Computed values

BaSr2TaN3 (Amm2) / BLYP (remark: doubtful: it includes the strain energy of another functional's geometry) / ΔH_mix relative to Sr₃TaN₃ (Cmcm) and Ba₃TaN₃ (Cmcm) 24.78 meV per atom
Ba3Sr3Ta2N6 (Pm) / SCAN0 (remark: doubtful: it includes the strain energy of another functional's geometry) / ΔH_mix relative to Sr₃TaN₃ (Cmcm) and Ba₃TaN₃ (Cmcm) 19.24 meV per atom